thermal ALD of NiSi on Ni/Si-terminated NiSi(111) from Ni(CH2CHCH2)Cp, then SiH3Cl, doses: 10 Pa for 2 s then 100 Pa for 10 s, with 5 s purges by a mean-field microkinetic model on optB88-vdW//rev-vdW-DF2 (worse than guessing on published processes) (remark: this model missed its lab check; the model has no sink for the precursor's carbon, so any that stays limits growth; no growth of NiSi, with solid C favoured; that may be false, as this functional puts deposition too far uphill) => net Ni growth per cycle (100 °C) 0.00 atoms/nm², net Si growth per cycle (100 °C) 0.00 atoms/nm²
thermal atomic layer deposition of Ni on Ni(111) from NiCl$_2$ and Si$_2$H$_6$, with NiCl$_2$ dosed first, doses: 10 Pa for 2 s then 100 Pa for 10 s, with 5 s purges by a mean-field microkinetic model on rev-vdW-DF2 (worse than guessing on published processes) (remark: this model missed its lab check; growth may be false or begin too cold, as the functionals may put it too far downhill; some by-products' volatility is assumed; self-limited growth, with solid Ni2Si favoured; growth may be false, as a reactant would probably just condense) => net Ni growth per cycle (100 °C) 11 atoms/nm²